Calculated properties

Ba3Cd2Sc2P2O5 (103) (space group No. 139); r2SCAN meta-GGA; specific surface energy: 0.85 J/m^2